cubic KNaSe (F-43m), (110)-oriented surface, film 5.2 angstroms in thickness | HSE06@PBE | ionization potential 4.32 eV
monoclinic BiSbTe₃ (C2/m), 2D form, 2-layer | HSE03 | ionization potential 4.97 eV